Simulation summary

Crystal, Space group, Case, Functional, Remark, Calculated E_gap [eV]
CdHg2C3N6, C2/m, -, HSE06, doubtful: two programs disagree under PBEsol, 2.10
OsCs2Cl5Br, I4mm, "(100) facet, 3.6 Å film", HSE06, -, 1.67